DFT results

With r2SCAN+rVV10, we obtain for neutral antisite Ge on the Li sublattice (Ge_Li) in LiZrCoGe (F-43m, cubic) (32-atom cell) a calculated largest Eg near the Fermi energy of 0.391 eV and a calculated highest occupied to lowest unoccupied eigenvalue gap of 0.000 eV. Calculations on SnGeSe3 (P21/c) with DFT-LDA yield a calculated largest Eg near the Fermi energy of 0.776 eV and a calculated highest occupied to lowest unoccupied eigenvalue gap of 0.776 eV. With HSE06 hybrid DFT, we obtain for substitutional Pd on the Rh site (Pd_Rh) in LiScRhSb (F-43m, cubic) (1 in 8) a calculated largest Eg near the Fermi energy of 1.028 eV and a calculated highest occupied to lowest unoccupied eigenvalue gap of 0.000 eV. Calculations on cesium nickel tribromide (P63/mmc, hexagonal) with GAM yield a calculated largest Eg near the Fermi energy of 0.813 eV and a calculated highest occupied to lowest unoccupied eigenvalue gap of 0.813 eV.